First-principles data

When lattice diffusion of B in Mo is calculated with PBEsol (remark: the same calculation in r2SCAN missed its lab check), the energy of B in the substitutional position above its ground-state configuration there is 0.19 eV and the energy difference between interstitial B and the most stable state of B there is 0.00 eV.
We ran RPBE on lattice diffusion of B in Ru (remark: the same calculation in r2SCAN missed its lab check) and found that its energy of B in the substitutional position above its ground-state configuration there is 1.10 eV and its energy difference between interstitial B and the most stable state of B there is 0.00 eV.
We ran PBEsol on migration of B atoms along the symmetric Σ7 [1̄11] tilt grain boundary on the (321) plane in fcc Rh (remark: the same calculation in r2SCAN missed its lab check) and found that its energy of B in the substitutional position above its ground-state configuration there is 0.99 eV and its energy difference between interstitial B and the most stable state of B there is 0.00 eV.